DFT results

| compound | symmetry | method | electronic mean free path ℓ at T = 300 K calculated with r²SCAN [nm] |
|---|---|---|---|
| CoNiSi4 | R-3m | phonons alone in r²SCAN, at 300 K | 23.1 |
| LuPd$_{2}$Sn | Fm$\bar{3}$m, no. 225 | phonons alone in r²SCAN, at 300 K | 4.3 |
| hexagonal antiperovskite NaBa$_{3}$N | - | phonons alone in r²SCAN, at 300 K | 8.8 |
| YbPdSn$_{2}$ | Cmcm, no. 63 | phonons alone in r²SCAN, at 300 K | 9.1 |
| Li$_{3}$Pd$_{2}$ | R$\bar{3}$m, no. 166 | phonons alone in r²SCAN, at 300 K | 20.5 |
| AcPdAu | P6$_{3}$/mmc, no. 194 | phonons alone in r²SCAN, at 300 K | 6.5 |
| RhTe | P63/mmc | phonons alone in r²SCAN, at 300 K | 4.6 |
| KCu$_{4}$S$_{3}$ | P4/mmm, no. 123 | phonons alone in r²SCAN, at 300 K | 3.8 |